DFT results

Q: What does HSEsol give for MgSnO3 [R-3] (on the lattice of MgTiO3)?
A: The calculated band gap E_g is 4.88 eV.
Measurements on MgSnO3 (phase not stated) find an optical gap of 3.38 eV (film, direct allowed, spray-deposited from 1:1 Mg:Sn solution, annealed at 500 C, Tauc plot).